Simulation summary

HSE06@PBE predicts that monoclinic Ga2S3 (Cc) has a calculated E_gap of 2.77 eV. When it is measured, the band gap is 3.2 eV.

DFT-PBEsol predicts that a cubic Al₁₂W(001) slab (Im3̄, #204) (3.8 Å film) has a surface energy σ of 1.38 J/m².

DFT-HSE06 gives monoclinic Si₃GeO₈ (P2, #3) (remark: doubtful: it includes the strain energy of another functional's geometry) an alloy formation enthalpy from the Pbcn parent compounds GeO₂ and SiO₂ of 13.68 meV per atom.

HSE03 predicts that a monoclinic TiHfO₄(010) slab (P2₁/m, #11) (7.7 Å film) has a calculated E_gap of 5.23 eV. As measured, TiHfO4 (orthorhombic, Pbcn) has an optical gap of 3.42 eV (film, as deposited, indirect allowed transition, XPS Hf:Ti 0.48:0.52, optical absorption).

DFT-r2SCAN gives a tetragonal SnPb₄Se₅(100) slab (I4/mmm, #139) (4.4 Å film) a valence band maximum below the vacuum level of 4.89 eV.

DFT-PBE gives trigonal Pt₄S₃Se₅ (P3m1, #156) a density of states within about 0.4 eV of the Fermi energy of 0.212 states/eV per atom.

DFT-PBEsol gives the (001) surface of Ba2CuO3 (Immm) (13.0 Å film) a WF of 1.70 eV.

SevenNet-l3i5 (machine-learned potential) predicts that CoMnCTe (Pmn21) (remark: without LO-TO splitting) has a top zone-centre optical mode of 613 cm-1.